The band of the Si-O stretch of OH bonded to Si (mixed with the motion of the slab's own bonds; 3 modes per cell) at the reacting site before the step Hf-O-H* + ZnEt2 → Hf-O-ZnEt* + C2H6 (earlier: HfCl4 binds at O-H and loses Cl as HCl, then H2O replaces the grafted group's Cl with OH, releasing HCl (three times)) on SiO2(101) (α-cristobalite, 4.9 single silanols/nm²) (supercell cross-section 1.6 nm²) was studied in r2SCAN+rVV10, where its mean length of the bonds involved in the stretch equals 1.618 angstrom, its bond-projected interatomic force constant in Cartesian coordinates equals 27.8 eV/Å² and its fraction of the band's vibrational character from the assigned motion equals 63 %.